Simulation summary

formula & symmetry & method & Debye characteristic temperature from elastic data [K] \\
\hline
CrIr$_2$Zn & P4/mmm & PBEsol & 410.6 \\